Relaxed structures from a DFT study of these cases:
- cleavage on the (111) plane of NiGa (Pm-3m)
- the (111) surface of NiGa (Pm-3m)

They can include metastable forms, forms that only their symmetry keeps from distorting, and reference structures, such as a clean host or a free molecule. Many lattices were held, and may come from another functional. Learned potentials proposed many of the starting structures, and made any amorphous part.

A slab (10 Ga and 10 Ni atoms), relaxed in r2SCAN with the first 6 atoms held:
20
Lattice="4.0698 0 0 2.0349 3.5246 0 0 0 28.3" pbc="T T F"
Ga 0 0 12.065
Ni 4.07 2.35 12.896
Ga 2.035 1.175 13.727
Ni 0 0 14.558
Ga 4.07 2.35 15.388
Ni 2.035 1.175 16.219
Ni 2.066 1.221 6.564
Ga 0.029 0.045 6.865
Ni 4.095 2.393 7.804
Ga 2.05 1.205 8.825
Ni 0.019 0.024 9.545
Ga 4.084 2.365 10.36
Ni 2.04 1.177 11.265
Ga 6.098 3.52 17.047
Ni 4.054 2.339 17.894
Ga 2.016 1.155 18.725
Ni 6.087 3.498 19.511
Ga 4.053 2.31 20.528
Ni 2.013 1.128 21.16
Ga 2.01 3.475 22.032

A slab (20 Ga and 20 Ni atoms), relaxed in r2SCAN with the first 12 atoms held:
40
Lattice="4.0698 0 0 0 7.0491 0 0 0 28.3" pbc="T T F"
Ga 0 0 12.065
Ga 2.035 3.525 12.065
Ni 0 2.35 12.896
Ni 2.035 5.874 12.896
Ga 2.035 1.175 13.727
Ga 0 4.699 13.727
Ni 0 0 14.558
Ni 2.035 3.525 14.558
Ga 0 2.35 15.388
Ga 2.035 5.874 15.388
Ni 2.035 1.175 16.219
Ni 0 4.699 16.219
Ni 2.035 1.175 6.556
Ni 0 4.699 6.556
Ga 0 0 6.845
Ga 2.035 3.525 6.845
Ni 0 2.35 7.796
Ni 2.035 5.874 7.796
Ga 2.035 1.175 8.818
Ga 0 4.699 8.818
Ni 0 0 9.535
Ni 2.035 3.525 9.535
Ga 0 2.35 10.358
Ga 2.035 5.874 10.358
Ni 2.035 1.175 11.263
Ni 0 4.699 11.263
Ga 0 0 17.052
Ga 2.035 3.525 17.052
Ni 0 2.35 17.893
Ni 2.035 5.874 17.893
Ga 2.035 1.175 18.731
Ga 0 4.699 18.731
Ni 0 0 19.518
Ni 2.035 3.525 19.518
Ga 0 2.35 20.531
Ga 2.035 5.874 20.531
Ni 2.035 1.175 21.168
Ni 0 4.699 21.168
Ga 0 0 22.038
Ga 2.035 3.525 22.038

A slab (20 Ga and 20 Ni atoms), relaxed in r2SCAN with the first 10 atoms held:
40
Lattice="4.0698 0 0 0 7.0491 0 0 0 29.1" pbc="T T F"
Ni 0 2.35 12.895
Ni 2.035 5.875 12.895
Ga 2.035 1.175 13.726
Ga 0 4.7 13.726
Ni 0 0 14.557
Ni 2.035 3.525 14.557
Ga 0 2.35 15.388
Ga 2.035 5.875 15.388
Ni 2.035 1.175 16.218
Ni 0 4.7 16.218
Ni 2.035 1.2 6.617
Ga 0 7.028 6.918
Ga 2.035 3.542 6.989
Ni 0 2.331 7.911
Ni 2.035 5.902 7.864
Ga 0 4.714 8.538
Ga 2.035 1.17 8.879
Ni 2.035 3.58 9.502
Ni 0 6.995 9.581
Ga 0 2.36 10.373
Ga 2.035 5.857 10.37
Ni 0 4.694 11.202
Ni 2.035 1.146 11.295
Ga 2.035 3.523 12.035
Ga 0 7.035 12.062
Ga 0 0.002 17.079
Ga 2.035 3.539 17.052
Ni 0 2.379 17.819
Ni 2.035 5.88 17.912
Ga 2.035 1.165 18.741
Ga 0 4.717 18.743
Ni 2.035 3.579 19.532
Ni 0 6.994 19.612
Ga 0 2.355 20.235
Ga 2.035 5.86 20.576
Ni 2.035 1.194 21.203
Ni 0 4.672 21.25
Ga 0 7.032 22.124
Ga 2.035 3.546 22.196
Ni 0 2.326 22.497
